First-principles data

PBE+U run on K2PdNi3O6 [C2/m] finished: largest spin moment on one atom = 1.740 μB
PBEsol run on LaNi2Ge2 [I4/mmm], -0.5% uniaxial strain along [001] finished: volume = 16.9 Å³ per atom
rev-vdW-DF2 run on CaSnO3 [R-3], +0.5% uniaxial strain along [0001] finished: energy relative to the unstrained cell = 0.143 meV/atom, uniaxial stress, positive in tension = 0.675 GPa
PBE0@PBE run on InS, two-dimensional (2D) nanosheet, biaxial in-plane strain ε = +0.75% finished: calculated smallest direct gap = 3.405 eV